DFT results

ordered Mg<sub>0.5</sub>Zn<sub>0.5</sub>Te (space group P-4m2) (1/1 superlattice) was studied in DFT (PBEsol), where its orientation-averaged phonon thermal conductivity at 300 K equals 9.937 W/m-K, its basal-plane (⊥ c) lattice thermal conductivity at T = 300 K equals 10.76 W/m-K, its lattice thermal conductivity κ<sub>L</sub> along c at 300 K equals 8.286 W/m-K and its average κ<sub>L</sub> at 300 K (isotopically pure) equals 10.27 W/m-K.
TaMo<sub>2</sub> (space group Fd-3m) was studied in HSE06 hybrid DFT, where its lowest optical phonon frequency at Γ (imaginary shown as negative) equals 116.5 cm⁻¹.